Computed values

Within HSE, C5H12Br3Cu2N in P-1 is found to have a calculated electronic band gap of 3.73 eV.